DFT results

Formula & Space group & System & Theory & Volumetric change [%] \\
\hline
rhombohedral PbZnSe2 & R3m, rhombohedral & at 3 GPa & GGA-PBEsol & -6.674 \\
NaAuC2N2 & R-3 & at 7.5 GPa & r²SCAN & -17.88 \\